Computed values

La interstitial in hydrogenated amorphous silicon carbonitride (a-SiCN:H, 21 at.% H), charge +1, mean over cells | DD-PBE0 on r²SCAN geometries (remark: not checked against measurements; the glass is a bond-switching model; the guest binds to a flaw of the glass in some cells; a lower path may be missing; the glass settles at the lowest site, which raises the barrier) | barrier to migrate 10 Å from its lowest site: 4.32 eV